DFT results

HSE06 at r2SCAN's lattice predicts that P on In's site in bixbyite In2O3 (Ia-3) (charge +2, C2 symmetry, local vibrational mode: the 3rd highest of 4) (remark: its lab check passed, but had no case like this) has an ω_harm of 892 cm⁻¹.